DFT results

Formula	Case	Theory	Remark	log10 k for the surface reaction of the adsorbed reactant (k in s⁻¹, 300 °C)	log10 k for the surface reaction of the adsorbed reactant (k in s⁻¹, 400 °C)
(101) face of α-cristobalite (SiO₂) bearing 4.9 single silanols (≡Si–OH) per square nanometre	reaction O-SiH(OH)2* + H2O → O-Si(OH)3* + H2 (co-reactant's ligand exchange; following O-H* + SiH(NMe2)3 → O-SiH(NMe2)2* + HNMe2 and then O-SiH(NMe2)2* + H2O → O-SiH(NMe2)(OH)* + HNMe2 and then O-SiH(NMe2)(OH)* + H2O → O-SiH(OH)2* + HNMe2; the grafted Si is bonded to one O of the surface), 1.63 nm² cell	transition-state theory on rev-vdW-DF2//r2SCAN+rVV10	r2SCAN+rVV10 missed its lab check on barriers; a higher saddle may lie on the way	-1.1	0.9